Simulation summary

When the reaction Mo(acac)* + O* → Mo* + CH3C(O)2CHC(CH3)O* on Mo(110) (acac: acetylacetonate) is calculated with rev-vdW-DF2 (remark: this method puts whole depositions too far uphill), the reaction energy (each species adsorbed separately) is 1.17 eV.
We ran rev-vdW-DF2 on AlH* → Al* + H* on Ru(0001) (remark: this method puts whole depositions too far uphill) and found that its reaction energy (each species adsorbed separately) is -0.20 eV.